First-principles data

Hg3Se2Te in Pmm2, substitutional indium impurity at the mercury site (In_Hg) (site 4 of 4), sublattice concentration 1/12; DFT-HSE06 (remark: doubtful); substitution energy -0.4 eV
pseudobrookite magnesium dititanate, substitutional selenium impurity at the oxygen site (Se_O) (next to 1 Mg and 3 Ti), sublattice concentration 1/30; DFT-PBEsol; substitution energy 5.9 eV
chromium silicon telluride (CrSiTe3) in R-3, substitutional boron impurity at the silicon site (B_Si), sublattice concentration 1/6; rev-vdW-DF2; substitution energy 0.5 eV
K2VFCl4 in P4/mmm, Hf substituting for V, 1 in 4; DFT-PBEsol (remark: doubtful: two programs disagree under PBEsol); substitution energy -3.0 eV
orthorhombic lanthanum titanium trioxide, substitutional hydrogen impurity at the oxygen site (H_O) (4-fold site), sublattice concentration 1/24; DFT-HSE06 (remark: doubtful: this method may have relaxed the cell to another structure than the given one); substitution energy 5.1 eV
A15 triniobium aluminide in Pm-3n, substitutional gold impurity at the niobium site (Au_Nb), sublattice concentration 1/24; BLYP (remark: doubtful: it includes the strain energy of another functional's geometry); substitution energy -0.4 eV
Zr6GaBi in Pm-3, substitutional mercury impurity at the gallium site (Hg_Ga), sublattice concentration 1/4; r2SCAN+SOC (remark: doubtful: it includes the strain energy of another functional's geometry); substitution energy 0.1 eV
BaCaCu2Si2 in P-3m1, substitutional aluminum impurity at the silicon site (Al_Si), sublattice concentration 1/8; DFT-PBEsol (remark: doubtful); substitution energy 0.7 eV
wurtz-kesterite Li2ZnGeSe4, substitutional cadmium impurity at the lithium site (Cd_Li) (site 1 of 2), sublattice concentration 1/8; WC (remark: doubtful: it includes the strain energy of another functional's geometry); substitution energy 1.9 eV
LaCoGa6 in P4/mmm, Ge substituting for Ga (next to 2 Co and 3 Ga), 1 in 24; DFT (LDA) (remark: doubtful: it includes the strain energy of another functional's geometry); substitution energy 0.2 eV
chalcopyrite silver aluminum sulfide, substitutional iridium impurity at the aluminum site (Ir_Al), sublattice concentration 1/8; DFT-HSE06 (remark: doubtful: it includes the strain energy of another functional's geometry); substitution energy 4.8 eV
TaNb3Mo4 in Pmmm, substitutional lead impurity at the molybdenum site (Pb_Mo) (next to 4 Nb and 4 Ta), sublattice concentration 1/16; r2SCAN+SOC; substitution energy 1.6 eV